Computed values

r2SCAN+rVV10 gives La₆PtSe₂S₃ [C2/m, monoclinic] an unscreened Drude plasma energy of 2.24 eV, a smallest eigenvalue of the unscreened plasma frequency tensor of 1.50 eV, a first (lowest) plasmon energy of 11.75 eV, a negative of the ratio of the real to the imaginary part of the permittivity at 633 nm of 0.51, a total solar absorptance of an opaque surface of 51 % and a visible light transmission (VLT) through a 10 nm film of 76 %.
DFT (r2SCAN) gives LaRh₂GaGe [I4mm, tetragonal] an unscreened Drude plasma energy of 4.28 eV, a smallest eigenvalue of the unscreened plasma frequency tensor of 3.34 eV, a first (lowest) plasmon energy of 14.09 eV, a total solar absorptance of an opaque surface of 45 %, a visible light transmission (VLT) through a 10 nm film of 30 % and a width of the energy range where the principal components of Re ε differ in sign of 0.00 eV.
r2SCAN+rVV10 predicts that LaY2Se3 [P-3m1] has an unscreened Drude plasma energy of 5.53 eV, a smallest eigenvalue of the unscreened plasma frequency tensor of 5.43 eV, a first (lowest) plasmon energy of 2.66 eV, a width of the transparent region above the plasmon frequency of 0.00 eV, a negative of the ratio of the real to the imaginary part of the permittivity at 633 nm of 1.4 and a total solar absorptance of an opaque surface of 34 %.
DFT (r2SCAN) predicts that Y₃PdZn₈ [R3m, rhombohedral] has an unscreened Drude plasma energy of 3.51 eV, a smallest eigenvalue of the unscreened plasma frequency tensor of 3.21 eV, a first (lowest) plasmon energy of 13.38 eV, a negative of the ratio of the real to the imaginary part of the permittivity at 633 nm of 0.32, a total solar absorptance of an opaque surface of 38 % and a visible light transmission (VLT) through a 10 nm film of 27 %.
DFT (r2SCAN) predicts that HfTi2InC [P4/mmm] has an unscreened Drude plasma energy of 2.73 eV, a smallest eigenvalue of the unscreened plasma frequency tensor of 2.66 eV, a first (lowest) plasmon energy of 16.29 eV, a total solar absorptance of an opaque surface of 52 %, a visible light transmission (VLT) through a 10 nm film of 20 % and a width of the energy range where the principal components of Re ε differ in sign of 0.00 eV.
DFT (r2SCAN) predicts that La₃Mg₄Pt₄ [Immm, orthorhombic] has an unscreened Drude plasma energy of 3.13 eV, a smallest eigenvalue of the unscreened plasma frequency tensor of 2.66 eV, a first (lowest) plasmon energy of 11.29 eV, a negative of the ratio of the real to the imaginary part of the permittivity at 633 nm of 0.46, a total solar absorptance of an opaque surface of 39 % and a visible light transmission (VLT) through a 10 nm film of 35 %.
DFT (r2SCAN) gives SrIn₃ [Cmcm, orthorhombic] an unscreened Drude plasma energy of 4.89 eV, a smallest eigenvalue of the unscreened plasma frequency tensor of 1.78 eV, a first (lowest) plasmon energy of 10.82 eV, a negative of the ratio of the real to the imaginary part of the permittivity at 633 nm of 0.55, a total solar absorptance of an opaque surface of 31 % and a visible light transmission (VLT) through a 10 nm film of 22 %.
DFT (r2SCAN) gives YAl2Ge [P4/mmm] an unscreened Drude plasma energy of 6.61 eV, a smallest eigenvalue of the unscreened plasma frequency tensor of 6.44 eV, a first (lowest) plasmon energy of 15.43 eV, a negative of the ratio of the real to the imaginary part of the permittivity at 633 nm of 0.42, a total solar absorptance of an opaque surface of 28 % and a visible light transmission (VLT) through a 10 nm film of 16 %.
DFT (r2SCAN) predicts that Rh₄PdZn₅ [P4/mmm, tetragonal] has an unscreened Drude plasma energy of 6.17 eV, a smallest eigenvalue of the unscreened plasma frequency tensor of 5.37 eV, a first (lowest) plasmon energy of 19.13 eV, a negative of the ratio of the real to the imaginary part of the permittivity at 633 nm of 0.09, a total solar absorptance of an opaque surface of 37 % and a visible light transmission (VLT) through a 10 nm film of 29 %.
DFT (r2SCAN) predicts that Mg₈Zn [I4/mmm, tetragonal] has an unscreened Drude plasma energy of 7.77 eV, a smallest eigenvalue of the unscreened plasma frequency tensor of 7.66 eV, a first (lowest) plasmon energy of 11.06 eV, a negative of the ratio of the real to the imaginary part of the permittivity at 633 nm of 3.5, a total solar absorptance of an opaque surface of 9 % and a visible light transmission (VLT) through a 10 nm film of 23 %.
DFT (r2SCAN) predicts that Hf₆Zn₆O [Fd-3m, cubic] has an unscreened Drude plasma energy of 2.08 eV, a first (lowest) plasmon energy of 15.44 eV, a total solar absorptance of an opaque surface of 44 %, a visible light transmission (VLT) through a 10 nm film of 23 % and an average imaginary part of the interband relative permittivity (800–2500 nm) of 37.
DFT (r2SCAN) predicts that LaIrGa₄ [Cmcm, orthorhombic] has an unscreened Drude plasma energy of 4.36 eV, a smallest eigenvalue of the unscreened plasma frequency tensor of 3.02 eV, a first (lowest) plasmon energy of 14.31 eV, a negative of the ratio of the real to the imaginary part of the permittivity at 633 nm of 0.26, a total solar absorptance of an opaque surface of 37 % and a visible light transmission (VLT) through a 10 nm film of 22 %.